DFT results

AgCd2AlS4 (I-42m) by HSE => computed minimum vertical gap between the valence and conduction bands 2.54 eV